Q: What does vdW-DF2 give for HCHO adsorbed on bare Ru(0001) (coverage 0.99 per nm², intact)?
A: The length of the shortest adsorbate-to-surface C-Ru bond is 2.19 Å.